When BaSi$_{2}$ (P6/mmm) is calculated with DFT-LDA (remark: doubtful: it includes the strain energy of another functional's geometry), the energy difference ΔE with respect to the P$\bar{3}$m1 phase is 17.67 meV/atom.